Simulation summary

At the r2SCAN meta-GGA level, Zr2NiAsP (space group P63/mmc) shows a SC transition temperature (mu star = 0.10) of 0.00 K and a SC transition temperature (mu star = 0.16) of 0.00 K. According to r2SCAN meta-GGA, Zr6C3O2 (space group C2/m) has a SC transition temperature (mu star = 0.10) of 0.66 K and a SC transition temperature (mu star = 0.16) of 0.00 K. According to r2SCAN meta-GGA, Ag2SrSi2 (space group I4/mmm) has a SC transition temperature (mu star = 0.10) of 0.00 K and a SC transition temperature (mu star = 0.16) of 0.00 K. According to PBEsol+SOC, Ta3Sn (space group Pm-3n) has a SC transition temperature (mu star = 0.10) of 23 K and a SC transition temperature (mu star = 0.16) of 18 K. At the r2SCAN meta-GGA level, Ga2Hf (space group I41/amd) shows a SC transition temperature (mu star = 0.10) of 0.25 K and a SC transition temperature (mu star = 0.16) of 0.00 K. According to r2SCAN meta-GGA, CoScC2 (space group P4/nmm) has a SC transition temperature (mu star = 0.10) of 0.00 K and a SC transition temperature (mu star = 0.16) of 0.00 K. According to GGA-PBEsol, Co4Sc5Si10 (space group P4/mbm) has a SC transition temperature (mu star = 0.10) of 3.6 K and a SC transition temperature (mu star = 0.16) of 1.3 K. At the r2SCAN meta-GGA level, HfPdAs (space group P-62m) shows a SC transition temperature (mu star = 0.10) of 5.7 K and a SC transition temperature (mu star = 0.16) of 3.5 K. According to r2SCAN meta-GGA, Ag (space group Fm-3m) has a SC transition temperature (mu star = 0.10) of 0.00 K and a SC transition temperature (mu star = 0.16) of 0.00 K. According to r2SCAN meta-GGA, MoP (molybdenum phosphide) (space group Pnma) has a SC transition temperature (mu star = 0.10) of 2.0 K and a SC transition temperature (mu star = 0.16) of 0.44 K. According to r2SCAN meta-GGA, Ga4Ba3Si2 (space group C2/m) has a SC transition temperature (mu star = 0.10) of 3.6 K and a SC transition temperature (mu star = 0.16) of 1.8 K. According to PBEsol+SOC, Bi2GaZr6 (space group P-62m) has a SC transition temperature (mu star = 0.10) of 0.00 K and a SC transition temperature (mu star = 0.16) of 0.00 K. At the r2SCAN meta-GGA level, Ni2SrGe2 (space group I4/mmm) shows a SC transition temperature (mu star = 0.10) of 4.4 K and a SC transition temperature (mu star = 0.16) of 2.6 K. At the r2SCAN meta-GGA level, AgMg2Sr (space group Cmcm) shows a SC transition temperature (mu star = 0.10) of 0.00 K and a SC transition temperature (mu star = 0.16) of 0.00 K. At the r2SCAN meta-GGA level, CuPdLaGe2 (space group I-4m2) shows a SC transition temperature (mu star = 0.10) of 0.46 K and a SC transition temperature (mu star = 0.16) of 0.00 K. According to PBEsol+SOC, ThCu2Si2 (space group I4/mmm) has a SC transition temperature (mu star = 0.10) of 0.00 K and a SC transition temperature (mu star = 0.16) of 0.00 K. At the PBEsol+SOC level, Zr5Hf (space group P6/mmm) shows a SC transition temperature (mu star = 0.10) of 1.4 K and a SC transition temperature (mu star = 0.16) of 0.36 K. At the PBEsol+SOC level, WNiP (space group P-62m) shows a SC transition temperature (mu star = 0.10) of 9.3 K and a SC transition temperature (mu star = 0.16) of 5.2 K. At the PBEsol+SOC level, InAu2Pd5 (space group I4/mmm) shows a SC transition temperature (mu star = 0.10) of 0.00 K and a SC transition temperature (mu star = 0.16) of 0.00 K. According to r2SCAN meta-GGA, Nb4N5 (space group I4/m) has a SC transition temperature (mu star = 0.10) of 18 K and a SC transition temperature (mu star = 0.16) of 14 K. At the r2SCAN meta-GGA level, Pt3Mg (space group Pm-3m) shows a SC transition temperature (mu star = 0.10) of 1.8 K and a SC transition temperature (mu star = 0.16) of 0.57 K. At the PBEsol+SOC level, Heusler SnNi2Li shows a SC transition temperature (mu star = 0.10) of 0.00 K and a SC transition temperature (mu star = 0.16) of 0.00 K. According to r2SCAN meta-GGA, Pd20Y3P6 (space group Fm-3m) has a SC transition temperature (mu star = 0.10) of 1.6 K and a SC transition temperature (mu star = 0.16) of 0.54 K. At the PBEsol+SOC level, Sc6Te2S (space group C2/m) shows a SC transition temperature (mu star = 0.10) of 0.00 K and a SC transition temperature (mu star = 0.16) of 0.00 K.